Formula & Symmetry & Case & Functional & Remark & Result & lab value \\
\hline
CaAu4ZnIn & I-4m2 & - & SevenNet-l3i5 (machine-learned potential) & - & elastic constant C$_{44}$ 7.13 GPa; Poisson's ratio ν$_{H}$ in the Hill approximation 0.435; polycrystalline longitudinal sound velocity 2.922 km s⁻¹; polycrystalline transverse sound velocity 0.991 km s⁻¹; θ$_{D}$^el 123.2 K & - \\
Ag-Rh-Zn compound Ag$_{2}$Rh$_{3}$Zn & P4/mmm, tetragonal & constrained to the Ag$_{2}$Cu$_{3}$Zn lattice & v2-sregTM & - & magnetization M 0.19 Bohr magnetons per atom & - \\
rubidium lithium magnesium oxide RbLiMg$_{3}$O$_{4}$ & Cm, monoclinic & - & HSE06 & - & frequency of the lowest Γ-point optical mode (negative values denote imaginary frequencies) 99.02 cm^-1 & - \\
L11 PdAg & R-3m, rhombohedral & - & EAM (force field) & - & average volume per atom 15.7 Å³ per atom & - \\
BaLaCuSe3 & Cmcm & - & PBEsol & - & calculated energy gap 1.06 eV & - \\
Ta2Ti & I4/mmm & - & HSE06 & doubtful: it includes the strain energy of another functional's geometry & heat of formation 0.12 eV/atom & - \\
BeAg₂GeS₄ & I4̄ & under +2.25% shear between [110] and [001] & r²SCAN & without LO-TO splitting & ω$_{max}$(Γ) 515 cm^-1 & - \\
barium hafnium selenide Ba$_{2}$HfSe$_{4}$ & I4/mmm, tetragonal & +1.5% biaxial (001) strain at constant perpendicular cell length & PBEsol+D3(BJ) & - & calculated lowest direct band-gap energy E$_{dir}$ 0.489 eV & - \\
magnesium gallium oxide Mg$_{3}$Ga$_{2}$O$_{6}$ & R3m, rhombohedral & (0001) biaxial strain, ε = -0.8% & GW (G0W0 from HSE06) & - & calculated lowest direct band-gap energy E$_{dir}$ 5.319 eV & - \\
La2Al3Ge & P-6m2 & on the lattice of Sr2Al3Ge & revTPSS & - & D(E) averaged from about 0.2 eV below to about 0.2 eV above E$_{F}$ 0.483 states/eV per atom & - \\
La-Ti-Au-Ga compound LaTiAu$_{2}$Ga & I-4m2, tetragonal & - & LDA & - & D(E) averaged from about 0.2 eV below to about 0.2 eV above E$_{F}$ 0.824 states/eV per atom & - \\
Al2B2SbAs3 & Cm & - & r²SCAN & - & heat of formation -0.01 eV/atom & - \\
TiGe & P-6m2 & - & r²SCAN & without LO-TO splitting & ω$_{max}$(Γ) 350 cm^-1 & - \\
Ag-Ga-Al compound AgGaAl$_{5}$ & P4/mmm, tetragonal & - & HISS+SOC & doubtful & D(E) averaged from about 0.2 eV below to about 0.2 eV above E$_{F}$ 0.334 states/eV per atom & - \\
Sn$_{2}$OFBr & Cmme, orthorhombic & [010]–[001] shear strain: +1.8% & r2SCAN+D3(BJ)-ATM & - & static dielectric constant ε$_{0}$ 47.7 & - \\
Cd$_{2}$Sn$_{2}$SSe$_{2}$Te & Pmm2, orthorhombic & - & HSE06 & - & heat of formation -0.42 eV/atom & - \\
La2CoSn & R3m & - & r2SCAN+SOC & - & D(E) averaged from about 0.2 eV below to about 0.2 eV above E$_{F}$ 0.901 states/eV per atom; average Fermi velocity 2.317 10⁵ m/s & - \\
manganese platinum germanide Mn$_{2}$PtGe & P4/mmm, tetragonal & - & r2SCAN+SOC & - & magnetization M 1.97 Bohr magnetons per atom & - \\
lanthanum indium sulfide LaInS$_{2}$ & Pmma, orthorhombic & - & HSE06 & - & average volume per atom 25.4 Å³ per atom & - \\
antiperovskite Cr$_{3}$GaN & - & - & r²SCAN & - & mass density 7.237 g/cm3; average nearest-neighbor distance 2.059 Å; cell length a 3.803 Å; mean distance between the chromium site and the 2 closest atoms 1.902 Å & a = 3.876 Å (perovskite) \\
potassium gallium bromide K$_{4}$GaBr$_{5}$ & I4, tetragonal & - & PBEsol & - & B$_{0}$ 16 GPa & - \\
Fe-Ir-Ga compound Fe$_{3}$Ir$_{4}$Ga & P4/mmm, tetragonal & - & HSE06 & without LO-TO splitting & ω$_{max}$(Γ) 304 cm^-1 & - \\
PtFe2 & Fm-3m & - & r²SCAN & - & mass density 10.18 g/cm3; average nearest-neighbor distance 2.533 Å; cell length a 5.849 Å; mean distance between the iron site and the 4 closest atoms 2.533 Å & - \\
rubidium technetium fluoride RbTcF$_{6}$ & Fm-3m, cubic & - & PBEsol & - & frequency of the lowest Γ-point optical mode (negative values denote imaginary frequencies) 13.82 cm^-1 & - \\
titanium molybdenum silicide Ti$_{3}$MoSi$_{2}$ & Cmmm, orthorhombic & - & SCAN & - & D(E) averaged from about 0.2 eV below to about 0.2 eV above E$_{F}$ 0.803 states/eV per atom & - \\
Rb$_{2}$ZrCl$_{4}$Br$_{2}$ & I4/mmm, tetragonal & - & PBEsol & doubtful & hole eff. mass (directional harmonic avg.) 1.316 mₑ & - \\
sodium barium antimonide NaBaSb & P4/nmm, tetragonal & - & vdW-DF3-opt2 & - & average volume per atom 34.7 Å³ per atom & - \\
Cu-Ag-Al compound CuAg$_{2}$Al & I4/mmm, tetragonal & - & TM & - & average volume per atom 14.8 Å³ per atom & - \\
Ta-Ti-W compound TaTiW$_{2}$ & Fm-3m, cubic & - & PET-OMAD-S (machine-learned potential) & - & polycrystalline longitudinal sound velocity 4.120 km s⁻¹; polycrystalline transverse sound velocity 1.649 km s⁻¹; θ$_{D}$^el 220.5 K & - \\
ordered Ge$_{0.125}$Si$_{0.875}$ & P-4m2, tetragonal & [001] axis strained uniaxially by -4.5% & GFN1-xTB (tight binding) & doubtful: the gap is so narrow that the bands may be crossed or inverted & calculated energy gap 0.14 eV & - \\
Y-Cu-Ga compound YCu$_{4}$Ga$_{2}$ & I4/mmm, tetragonal & - & TM & doubtful: it includes the strain energy of another functional's geometry & heat of formation -0.30 eV/atom & - \\
RuCuNiAl3 & P3m1 & - & r²SCAN & - & average volume per atom 12.7 Å³ per atom & - \\